Simulation summary

Calculations on the Al–C complex (Al_Si–C_i) in diamond cubic Si (Fd-3m) (charge -1, Cs symmetry, local vibrational mode: the 2nd highest of 3) with HSE06 at r2SCAN's lattice yield a harmonic vibrational frequency (64-site supercell, single k-point) of 784 cm^-1.